| Compound | Theory | Remark | log10(k∞/s⁻¹) at 200 °C | log10(k∞/s⁻¹) at 300 °C | log10(k∞/s⁻¹) at 400 °C |
|---|---|---|---|---|---|
| gas-phase reaction Sc(OEt)3 → ScH(OEt)2 + MeCHO | transition-state theory on ωB97M-V//PBE0-D3(BJ) | not checked against measurements; the saddle lies below the separated products | -8.2 | -3.6 | -0.3 |
| the gas-phase reaction In(NEt2)3 → InH(NEt2)2 + EtN=CHMe | transition-state theory on ωB97M(2)//PBE0-D3(BJ) | not checked against measurements | -3.6 | -0.7 | 1.4 |
| gas-phase reaction ZnMe(NiPr2) → ZnHMe + iPrN=CMe2 | transition-state theory on ωB97M(2)//PBE0-D3(BJ) | not checked against measurements | -5.8 | -2.4 | -0.1 |
| gas-phase reaction InH2(SH) → InH + H2S | transition-state theory on r2SCAN-D4//PBE0-D3(BJ) | not checked against measurements | -5.8 | -2.3 | 0.1 |
| gas-phase reaction Li(NEt2) → LiH + EtN=CHMe | transition-state theory on CCSD(T)//PBE0-D3(BJ) | not checked against measurements; the saddle lies below the separated products | 2.4 | 5.2 | 6.6 |
| gas-phase reaction AlH2(vinyl) → AlH3 + C2H2 | transition-state theory on r2SCAN-D4//PBE0-D3(BJ) | not checked against measurements; the saddle lies below the separated products | -6.1 | -2.7 | -0.3 |
| the gas-phase reaction GaCl2(OtBu) → GaCl2(OH) + Me2C=CH2 | transition-state theory on CCSD(T)//PBE0-D3(BJ) | not checked against measurements | -11.7 | -7.2 | -4.0 |
| gas-phase reaction Ti(NHEt)(NMe2)3 → TiH(NMe2)3 + HN=CHMe | transition-state theory on ωB97M(2)//PBE0-D3(BJ) | not checked against measurements; the saddle lies below the separated products | -7.4 | -3.9 | -1.3 |
| the gas-phase reaction ZnH(NEt2) → ZnH(NHEt) + C2H4 | transition-state theory on ωB97M-V//PBE0-D3(BJ) | not checked against measurements | -16.6 | -11.3 | -7.5 |
| gas-phase reaction AsH2(OEt) → AsH2(OH) + C2H4 | transition-state theory on PBE0-D3(BJ) | not checked against measurements | -14.3 | -9.3 | -5.8 |
| the gas-phase reaction Hf(NHiPr)(NMe2)3 → Hf(NH2)(NMe2)3 + propene | transition-state theory on PBE0-D3(BJ) | not checked against measurements | -17.8 | -12.4 | -8.6 |
| gas-phase reaction HfCp(OiPr)3 → HfCp(OH)(OiPr)2 + propene | transition-state theory on PBE0-D3(BJ) | not checked against measurements | -15.0 | -10.0 | -6.4 |